Computed values

DFT (r2SCAN) gives RuW5V6 (Immm, no. 71) a width of hyperbolic range of 0.00 eV and a mean interband ε2 from 800 to 2500 nm of 40.